Simulation summary

We ran r²SCAN molecular dynamics on the O primary knock-on atom (PKA) in disilicon dinitride oxide (sinoite-type, c < b < a setting, 2-coordinated by Si, 200-atom cell, T = 0 K, PKA direction ~3° from [100], 18° from the closest bond direction, passing 0.5 Å from the Si atom 1.6 Å ahead) (remark: not checked against measurements) and found that its excess energy of the relaxed damaged cell over the undamaged cell following a recoil of 35.7 eV is 8.59 eV.

When the O primary knock-on atom (PKA) in magnesium oxide (Fm-3m) (PKA bonded to 6 Mg, 184-atom supercell, T = 0 K, recoil about 3° off [211] and 33° from the direction to a bonded neighbor, impact parameter 1.1 Å with the Mg atom 1.8 Å ahead) is calculated with r²SCAN molecular dynamics (remark: not checked against measurements), the excess energy of the relaxed damaged cell over the undamaged cell following a recoil of 42.8 eV is 10.10 eV.

We ran HSE06 on r²SCAN geometries on the O primary knock-on atom (PKA) in hafnium oxide (192-atom baddeleyite supercell (monoclinic, a < b < c, β = 99°) at 0 K, recoiling atom bonded to 3 Hf, launched along [0.28 -0.91 -1] 45° away from a bonded-neighbour direction, passing the O atom 2.5 Å ahead at 0.3 Å, one trajectory, recoil energy 39.1 eV) (remark: not checked against measurements) and found that its stored energy E_stored of the displacement damage after structural relaxation is 5.21 eV.